Computed values

Within DD-RSH-CAM, interstitial Cu in rhombohedral LaAlO3 [R-3c] (remark: a lower state may be missing; less sure for a partly filled d or f shell; r2SCAN misplaces the host's 4f levels; the host's gap may be too wide; a less sure level; this method missed its lab check) is found to have a transition level above valence band (+1/0) of 5.86 eV and a transition level below conduction band (+1/0) of 0.56 eV.